First-principles data

| compound | system | theory | remark | average ΔE of reaction over the coverage range from zero to the present coverage [eV] |
|---|---|---|---|---|
| silicon (100) surface, initially bare with p(2×2) buckled dimers, with 8.5 × 10¹⁴ Br atoms/cm² adsorbed | reaction HBr(g) → Br(surface) + 1/2 H2(g), A = 1.18 nm² per surface cell | r2SCAN+rVV10 | this method missed its lab check on metals; a rebuilt layer, which a real surface needn't reach | -1.49 |